{"formula": "the reaction CH3I* → CH3* + I* on Mo(110)", "xc": "RPBE//rev-vdW-DF2", "remark": "not checked against measurements", "reaction energy at infinite separation of the adsorbed species [eV]": -1.93}
{"formula": "decomposition of adsorbed CCO to adsorbed CO and adsorbed atomic carbon on the Ru(10-11) surface", "xc": "optB88-vdW//rev-vdW-DF2", "remark": "not checked against measurements", "reaction energy at infinite separation of the adsorbed species [eV]": -0.84}